DFT results

Formula, Space group, Theory, Yb magnetic moment [μ_B], Cu magnetic moment [μ_B], Mn magnetic moment [μ_B], O magnetic moment [μ_B]
cubic Cu3 Mn4 O12 Yb1, Im3̄, r2SCAN+U, -0.76, -0.64, 2.82, -0.10